Calculated properties

transition-state theory on RPBE with PBEsol's prefactor gives a single Mn adatom at an A step (with a square microfacet) of Pt(111) (remark: the same calculation in r2SCAN+rVV10 missed its lab check on barriers) a periphery-diffusion hopping rate per path along the foot of the step at 25 °C of 4300 s⁻¹, a periphery-diffusion hopping rate per path along the foot of the step at 100 °C of 290000 s⁻¹, a periphery-diffusion hopping rate per path along the foot of the step at 250 °C of 3.5e+07 s⁻¹ and a periphery-diffusion hopping rate per path along the foot of the step at 400 °C of 4.9e+08 s⁻¹.

transition-state theory on r²SCAN+rVV10 with PBEsol's prefactor gives a single W atom adsorbed at the B step edge (triangular microfacet) of Ru(0001) (remark: this method missed its lab check on barriers; the adatom is metastable, as it's lower once it enters or rearranges the surface; the program warned about an electronic state; the slab's magnetism may be an artefact) a periphery-diffusion hopping rate per path along the foot of the step at 25 °C of 0.0025 s⁻¹, a periphery-diffusion hopping rate per path along the foot of the step at 100 °C of 2.4 s⁻¹, a periphery-diffusion hopping rate per path along the foot of the step at 250 °C of 6100 s⁻¹ and a periphery-diffusion hopping rate per path along the foot of the step at 400 °C of 470000 s⁻¹.

transition-state theory on r²SCAN+rVV10 gives Ir/Ir(111), single adatom at a B-type step with alternating Ir and Sb edge atoms (remark: this method missed its lab check on barriers; the search for paths was incomplete; the adatom is metastable, as it's lower once it enters or rearranges the surface; a saddle lies slightly off the traced path; the added element's arrangement is assumed) a periphery-diffusion hopping rate per path along the foot of the step at 25 °C of 0.0044 s⁻¹.